Calculated properties

4H-SiC, interstitial rhodium, 4H polytype, charge +2, spin 1/2, about Cs symmetry, nucleus: Rh with 6 C at 2.16 to 2.32 Å and 5 Si at 2.16 to 2.63 Å, part of the defect and with the most spin by r2SCAN on HSE06 geometries => spin density integrated over the atom's Voronoi cell 0.505 electrons
the reaction Ir(C2H4)2(Cp)* → Ir(C2H4)(Cp)* + C2H4* on Ir(111) precovered with 7.4 O per nm², 1.61 nm² cell by rev-vdW-DF2 (remark: the barrier may be far too high, as the path may not begin at the reactant's lowest pose; DFT didn't follow the whole path) => r(Ir···C) of the scissile bond in the transition structure 2.95 angstrom, absolute value of the transition-state imaginary frequency, frozen slab 155 1/cm, q_ads(TS), net Bader charge 0.87 e, zero-point energy contribution to the forward activation barrier -0.07 eV
a-InZnO (In:Zn = 1:2), O atom (neighbours Zn at 1.94 Å (which has 4 O), In at 2.10 Å (5 O), Zn at 2.15 Å (4 O), Zn at 2.18 Å (5 O), Zn at 2.26 Å (5 O)), defect-free quenched configuration #5, spectral broadening 1 eV, measured ZnO peak used as the energy calibration standard by LAK with a full core hole on r2SCAN geometries (remark: not checked against measurements; a learned potential made the glass) => O K-edge absorption intensity at the top of peak 1 of 3 (as a cross section) 1.03 Mb, O K-edge absorption cross section at the 2nd of 3 peaks 0.76 Mb, O K-edge XANES peak cross-section (peak 3 of 3) 0.54 Mb
clean (-111)-oriented monoclinic ZrO2 surface, O atom (bonded to C and Si, and to Zr of the surface; one of 3 alike) of intact adsorbed Si(OEt)4, adsorbate coverage of 0.75 per nm² by r2SCAN on r2SCAN+rVV10 geometries => Bader effective charge of oxygen in the ground state -1.37 e, Bader charge of O with the core hole (hole charge included) -0.80 e, adsorbate Bader electron gain in the core-hole state (overstates charge transfer) 0.17, range of initial-state O 1s core-level shifts among like atoms (max − min) 0.27 eV
β-Ga2O3 (C2/m), V on Ga's site, octahedral Ga site, charge +2 by DFT (r2SCAN) => V-O bond length (2 nearest O atoms) 1.76 angstrom, V–O bond-stretching force constant (2 nearest O neighbours) 16.5 eV/Å², 3rd shortest V–O interatomic distance 1.87 angstrom, spring constant for stretching between vanadium and the 3rd closest oxygen atom 7.1 eV/Å², distance between V and its 4th closest O neighbour 1.93 angstrom, V–O stretching force constant for the 4th nearest O atom 4.2 eV/Å²
HI adsorbed on Ru(0001) precovered with 2.0 CH2CHCHCH2 per nm², 1.02 nm² cell by RPBE//rev-vdW-DF2 (remark: the same calculation in rev-vdW-DF2 missed its lab check on clean surfaces; an adsorbed state may be short-lived) => shift in adsorption energy vs. the clean surface (positive if weaker) 0.23 eV
V_Si-2H complex near the Si2N2O/Si(001) interface, 3.5 Å from interface 1 on the Si side by hybrid DFT (HSE06) (remark: one site in one model; a broken-symmetry spin state; an unsure charge correction; not checked against measurements) => Eb relative to 2 free H atoms (positive if bound), at fixed charge q = +1 7.74 eV, binding energy relative to 2 free H atoms (positive if bound), Fermi level at the VBM of Si 7.85 eV, Eb(2 H), free-atom reference, positive if bound, EF = E_VBM + Eg/2 of Si 7.24 eV
bare tetragonal SrTiO3(001), SrO-ended, ordered monolayer of the sulfonic acid C18H38O3S (R-SO3H → RSO3* + H*, R = octadecyl, H* on a surface anion) by rev-vdW-DF2 (remark: not checked against measurements; a small difference, which magnifies errors) => reaction energy per additional molecule as coverage goes from 2.20 to 3.30 nm⁻² (negative if favourable) -4.1 eV, reaction energy per additional molecule as coverage goes from 3.30 to 4.95 nm⁻² (negative if favourable) -3.3 eV
Cu3Sn (Pmmn), D0a with b < c < a, tensile loading in the [100] direction, remaining five stress components at zero by DFT (r2SCAN) (remark: not checked against measurements) => engineering strain at the peak of the tensile stress–strain curve 10 %
diamond cubic Si (Fd-3m), N on Si's site next to interstitial O, net spin 1 μB at charge 0 and 0 μB at charge -1 by DD-r2SCAN => ΔQ (0/-1) 2.03 amu^½ Å, largest single-atom relaxation between charge states 0 and -1 0.27 angstrom
GaN, complex formed by tin on the gallium site and the nitrogen self-interstitial, ground-state structure at each charge state q by DFT (r2SCAN) (remark: the pair may not be bound; not checked against measurements) => relaxation volume ΔV_rel of the +1 charge state, Fermi energy at the valence band edge 19.2 Å^3, relaxation volume at charge +1, Fermi level at the bottom of the conduction band 24.9 Å^3, biaxial strain coefficient of the formation energy ((001) plane, tensile strain positive) in charge state +1, Fermi energy at the valence-band maximum -448 meV/%, lowest slope of formation energy vs. tensile strain among defect orientations, uniaxial stress along [100], charge +1, Fermi level at the valence band maximum -220 meV/%, strain coefficient of the formation energy (tension positive) for uniaxial loading along [100] with free lateral relaxation, most positive over orientations, charge +1, Fermi level at EV -79 meV/%
Ga3AlP4 (P-43m), Pt on Al's site, an ordered alloy by hybrid DFT (HSE06) (remark: spin-orbit coupling matters here, and is left out; less sure for a partly filled d or f shell; a charge may not be stable) => ε(2−/3−) − Ev 2.21 eV, Ec − ε(2−/3−) 0.08 eV
Co (P63/mmc), densely packed steps that alternate between A and B on the (0001) facet, non-reconstructed (0 1 -1 10) vicinal with single-height steps separating terraces of width 10.6 Å, per-step average over the alternating pair by DFT (PBEsol) (remark: the same calculation in r2SCAN+rVV10 missed its lab check) => step formation energy E_step per unit cell along the step 478 meV, step line energy 195.0 meV/Å
a-InGaZnO (In:Ga:Zn = 4:1:1), In atom (bonded to 5 O; to 6 O without the defect; 2.52 Å from the defect) at an O vacancy holding one H (charge +1; as H on metal; the missing O was bonded to 2 In, 1 Ga and 1 Zn; nearest metals Ga at 1.6 Å, Zn at 2.1 Å, In at 2.4 Å, In at 2.5 Å and Ga at 3.2 Å) by DFT (r2SCAN) (remark: such values missed their lab check, which had only other elements; a learned potential made the glass) => ¹¹⁵In quadrupole coupling C_Q (eQV_zz/h) -134 MHz, ηQ 0.38
Si2N2O (Cmc21), complex formed by aluminum on the silicon site and antisite oxygen on the nitrogen sublattice, charge -1, spin 1/2, about C1 symmetry, nucleus: Si with 1 O at 1.62 Å and 2 N at 1.74 to 1.75 Å, with the most spin by hybrid DFT (HSE06) (remark: this charge is never the stable one; the isotropic part lacks core polarization) => isotropic hyperfine constant a(²⁹Si) -917 MHz, silicon-29 dipolar hyperfine coupling constant (A∥ − A_iso)/2 -59.6 MHz
Ru(acac)(CO) adsorbed on Al/Ru-terminated RuAl(110), acac: acetylacetonate by RPBE//rev-vdW-DF2 (remark: the same calculation in rev-vdW-DF2 missed its lab check) => energy of formation from Ru(s), CH4(g), H2O(g) and H2(g) 8.34 eV
octafluorocyclobutane adsorbed on bare β-Si3N4(0001), non-dissociative adsorption, θ = 0.67 nm⁻² by r2SCAN+rVV10 (remark: the surface is metastable, as it has a lower form; at best metastable, as a reacted form is lower in r2SCAN+rVV10) => surface distortion energy 0.06 eV, distortion energy of the adsorbate, E_dist,ads 0.15 eV, interaction energy of the deformed adsorbate and surface -0.87 eV, nonlocal correlation contribution to the adsorption energy (dispersion) -0.34 eV
InN (11-20) surface, otherwise clean, reaction NH3(g) + C2H5* → NH2* + C2H6(g) (exchange with a surface group; the molecule's H atom bonds to the surface group's C atom, and the rest of the molecule stays on the surface) at a surface In atom, H* on an N next to the site, 1.40 nm² cell by r2SCAN+rVV10 (remark: not checked against measurements; the barrier may be largely the molecule's release from another site) => Ea from the adsorbed state 1.76 eV, ETS − E(separated reactants) 0.09 eV, ΔE‡_rev (adsorbed products) 0.44 eV
initially bare α-quartz SiO2(0001), closed by siloxane bridges, after adsorbing 7.0 HBr per nm², removal of one surface atom as H2O(g), 1.44 nm² cell by r2SCAN+rVV10 (remark: not checked against measurements; a rebuilt layer, which a real surface needn't reach; an upper bound) => minimum removal energy over the sites sampled, any ligands coming from the surface 1.04 eV
gas-phase dissociative electron attachment e⁻ + WCl5(NHtBu) → WCl5⁻ + NHtBu by PBE0-D3(BJ)//ωB97X-D3(BJ) (remark: not checked against measurements) => thermochemical threshold Eth(0 K) -1.14 eV
homogeneous gas reaction in which WH(O)Cl3 and SiH4 swap ligands to yield WH2(O)Cl2 and SiH3Cl by CCSD(T)//ωB97X-D3(BJ) (remark: not checked against measurements) => ΔH of reaction at 298 K -18.1 kJ/mol
a-InGaZnO (In:Ga:Zn = 1:3:2), Zn atom (bonded to 4 O at 1.89 to 1.98 Å), pristine structure from quench run 6 by LAK on r2SCAN geometries (remark: such values missed their lab check; a learned potential made the glass) => nuclear quadrupole coupling constant C_Q of ⁶⁷Zn 22.2 MHz
elementary step cyclo[CCCH2CHCCHCH2CH]* → cyclo[CCCHCH2CHCCHCH]* + H* on the Pt(111) surface by rev-vdW-DF2 (remark: not checked against measurements) => reaction energy for separately adsorbed reactants and products 0.11 eV
Pt3Ti (Pm-3m), mode I cleavage on (100), L1₂ structure, cleaved between planes 1.96 Å apart, mixed Pt–Ti termination on one face and pure Pt on the other by DFT (r2SCAN) (remark: not checked against measurements) => relaxed work of separation W_sep in the 1×1 surface cell (both surfaces combined) 4.66 J m-2, rigid W_sep (both faces together, unrelaxed) 4.94 J m-2, theoretical cohesive strength for rigid-block separation 34.8 GPa, opening δ at σ_max 0.6 angstrom, rigid W_sep per broken bond 0.59 eV
initially bare Mo(110), then modified (added F: 1.2 per nm²), recoil ejection of MoF from the surface, kick along the outward normal to the group MoF as a whole with ligands that it shared with its neighbours, which has 10 Mo-Mo and 2 F-Mo bonds to the surface and whose Mo lies 1.48 Å below the highest atom, 0.84 nm² cell at 0 K by DFT (r2SCAN) => mean length of its Mo-Mo bonds to the surface before the kick 2.87 angstrom, mean F–Mo anchoring bond length, pre-kick 2.23 angstrom, length of the group's internal Mo-F bond before the kick 2.32 angstrom, initial net Bader charge of the group -0.60 e, Bader charge on the kicked Mo atom before the kick 0.12 e, pre-recoil average Bader net charge of the molybdenum atoms bonded to it 0.03 e
amorphous In2O3 (a-In2O3), In atom (bonded to 6 O at 2.04 to 2.41 Å), pristine structure from quench run 5 by LAK on r2SCAN geometries (remark: such values missed their lab check, which had only other elements; a learned potential made the glass) => ¹¹⁵In quadrupole coupling C_Q (eQV_zz/h) -261 MHz
Mo substituting for Ru at the coincidence interface of RuAl(110) with Si-terminated 3C-SiC(111), one solute atom per 1.64 nm², matched at 13:20 surface cells, rotated by 16.1°, SiC strained by 0.8% and -1.3% by DFT (r2SCAN) (remark: this method missed its lab check; an idealized interface, with no sites tried inside the SiC; the host has moments that may be an artifact; includes a transfer of charge that parted faces wouldn't have) => change in ideal work of separation per segregant atom, Rice-Wang thermodynamic model, segregant on the SiC fracture surface (negative if embrittling) 1.13 eV, change in ideal work of separation per unit area on solute segregation, solute remaining on the SiC surface 0.11 J m-2
organosilicate glass (SiCOH) with one methyl group to three Si (modelled as Si30C10O55H30), reaction Si-CH3 + HBr → Si-Br + CH4 of one molecule with one Si-CH3 bond, at one 1.83 Å bond picked as typical, with the attacked Si bonded to 3 O and 1 C, and the leaving C to 3 H and 1 Si at angles of 109°, 111° and 112° to the bond by r2SCAN+rVV10 (remark: not checked against measurements; the glass is a bond-switching model) => initial-state energy (molecule next to the bond) referenced to the free gas and the bare glass -0.20 eV
O vacancy with 2 F added, near the interface between amorphous HfO2 and the amorphous SiO2 beneath it (model 2), depth in a-HfO2 = 1.0 Å, relative to interface 1 by hybrid DFT (HSE06) (remark: one site in one model; a lower structure may be missing; not checked against measurements) => Eb (positive = bound) vs. 2 isolated interstitial F atoms 6.0 Å into a-HfO2, EF at the VBM of a-HfO2 2.63 eV, EB (bound if positive) relative to 2 separate interstitial F atoms at 6.0 Å in a-HfO2, for EF = E_midgap(a-HfO2) 2.63 eV
the reaction SiCl3* → SiCl2* + Cl* on Ni-terminated δ-Ni2Si(100) (axes b < a < c) precovered with 5.7 SiCl per nm², 1.05 nm² cell by rev-vdW-DF2 (remark: not checked against measurements; the layer rearranges into a higher form than its reference, and a lower one may exist) => reaction energy for separately adsorbed reactants and products -0.45 eV
Ge-Ti co-doped m-Hf0.5Zr0.5O2 (P21/c), 3.12 cat% Ge and 3.12 cat% Ti, cell and ions relaxed to zero stress, single Hf15Zr15GeTiO64 SQS cell by DFT (r2SCAN) (remark: not checked against measurements) => energy relative to the polar o-phase (Pca2_1) -53.6 meV per formula unit
the reaction cyclo[CH(O)CHCHCH2CHCH]* → cyclo[CH(O)CHCHCHCHCH]* + H* on Rh(100) by rev-vdW-DF2 (remark: not checked against measurements) => reaction energy for separately adsorbed reactants and products -0.42 eV